Computed values

At the r2SCAN+U level, trirutile nickel tantalate shows an effective hole mass parallel to the ab plane of 2.0 mₑ and a hole effective mass along the c axis of 2.6 mₑ.
According to r2SCAN+U+rVV10, vanadium tetrafluoride (No. 65) has a site-resolved magnetic moment (V) of 0.77 μ_B.
At the DFT-r2SCAN level, Sn3Ge (No. 115) shows a CIE L* of 71, a colour parameter a* of 1, a b* of -5 and a chroma C* of 5.
At the DFT-r2SCAN level, SnAu3Sr2 (No. 44) shows a Sr 4d partial density of states at the Fermi level per eV per Sr atom of 0.50, an Au 5d partial density of states at the Fermi level per eV per Au atom of 0.081, a Sn 5s partial density of states at the Fermi level per eV per Sn atom of 0.047 and a Sn 5p partial density of states at the Fermi level per eV per Sn atom of 0.96.
At the DFT-r2SCAN level, FeAg2GeS4 (No. 82) shows an in-plane (ab) electron effective mass of 3.9 mₑ and an effective mass of electrons along the crystallographic c axis of 1.1 mₑ.
According to DFT-r2SCAN, Sc6Fe2Ga (Immm) has a plasma energy ħω_p of 1.51 eV, a √⟨v_F²⟩ of 1.55 ×10⁵ m/s, a λ × ρ0 of 37.4 ×10⁻¹⁶ Ω m², a plasma frequency along the direction where it is lowest of 1.14 eV, a maximum plasma energy ħω_p of 1.77 eV and a figure of merit ρλ along the optimal transport axis of 27.7 ×10⁻¹⁶ Ω m².
According to DFT-r2SCAN, BiCoSb (No. 31) has a closest Co–Sb contact distance of 2.53 Å and a closest Co–Bi contact distance of 2.65 Å.
At the DFT-r2SCAN level, Ru6Al5Ge (Cmmm) shows a compression modulus of 227 GPa.
According to r2SCAN+rVV10, manganese antimony telluride (No. 12) has a computed Eg of 0.7 eV.
According to r2SCAN+U+rVV10, FeHBr4 (No. 9) has a per-atom electron population of the occupied Fe(3d) states of 5.9, a mean energy of the filled iron 3d states measured from the valence band edge of -5.46 eV, a per-atom electron population of the occupied H(1s) states of 0.6, a mean energy of the filled hydrogen 1s states measured from the valence band edge of -5.40 eV, a per-atom electron population of the occupied Br(4p) states of 5.4 and a mean energy of the filled bromine 4p states measured from the valence band edge of -1.63 eV.
According to DFT-r2SCAN, Zn5Pr (No. 191) has a cell volume per atom of 17 Å³/atom.
At the r2SCAN+U level, IrCrGdO6 (No. 163) shows an effective mass of electrons of 1.10 mₑ.